Calculated properties

- BaCrP2O7 [P-1]: HSE06 largest local spin magnetic moment μ_spin 3.715 Bohr magnetons
- (11-20) rhombohedral Gd2CCl surface [R-3m], film 3.6 angstroms in thickness: HSE06 electron work function 3.04 eV
- L12 PtNi3 [Pm-3m], (111) surface, 4.2 Å film: r²SCAN electron work function 5.07 eV
- Y4N2S2Se [C2/m]: mBEEF (remark: doubtful: it includes the strain energy of another functional's geometry) E_f -2.17 eV/atom
- (100) tetragonal Hf2Ni2Sn surface [P4_2/mnm], film 10.5 angstroms in thickness: HSE06 electron work function 3.74 eV
- triclinic TiMo3Se7Te [P1]: HSE06 D(E) averaged from about 0.4 eV below to about 0.4 eV above EF 0.241 states/eV per atom
- AlB2-type tantalum diboride [P6/mmm], Se-on-B substitution (Se_B), 1-in-16 replacement: rMS-RPBEl (remark: doubtful: it includes the strain energy of another functional's geometry) substitution energy 7.88 eV
- (100) tetragonal Zn2SnGeAs4 surface [I-4], film 8.6 angstroms in thickness: r2SCAN+D3(BJ) CBM depth below vacuum 4.81 eV
- (100) tetragonal MgZr2In surface [I4/mmm], film 10.9 angstroms in thickness: r2SCAN+SOC electron work function 3.87 eV
- Cu6Zn [R-3], Hg substituting for Zn, 1 in 4: BEEF-vdW D(E) averaged from about 0.4 eV below to about 0.4 eV above EF 0.292 states/eV per atom
- (101) tetragonal Nb2Si surface [I4/mcm], film 3.9 angstroms in thickness: HSE06 electron work function 4.00 eV
- tetragonal Y8Si5As [I-4], neutral Si vacancy defect (Vac_Si) (site 1 of 2), 28-site supercell: PBEsol D(E) averaged from about 0.4 eV below to about 0.4 eV above EF 0.722 states/eV per atom